DFT results

Within Boltzmann equation in the hybrid HSE06, YAlTeO6 (P312) (temperature: 300) is found to have a direction-averaged lattice thermal conductivity κ_lat at 300 K from the HSE06 phonon BTE of 12.61 W/(m K), a κ_L along the lowest-κ_L direction (HSE06, 300 K) of 10.57 W/(m K), a ratio of maximum to minimum directional lattice thermal conductivity at 300 K from the Boltzmann transport equation with HSE06 of 1.29, a phonon ⟨Γ/ω⟩ at 300 K (HSE06, BTE) of 0.90 % and a HSE06 BTE fraction of phonon thermal conductivity arising from intermode tunneling at 300 K of 1.40 %. wurtzite MgSe (temperature: 300) was studied in Boltzmann equation in the hybrid HSE06, where its direction-averaged lattice thermal conductivity κ_lat at 300 K from the HSE06 phonon BTE equals 23.53 W/(m K), its κ_L along the lowest-κ direction at 300 K (HSE06, BTE) equals 22.18 W/(m K), its ratio of maximum to minimum directional lattice thermal conductivity at 300 K from the Boltzmann transport equation with HSE06 equals 1.18, its phonon ⟨Γ/ω⟩ at 300 K (HSE06, BTE) equals 0.80 % and its HSE06 BTE fraction of phonon thermal conductivity arising from intermode tunneling at 300 K equals 0.00 %.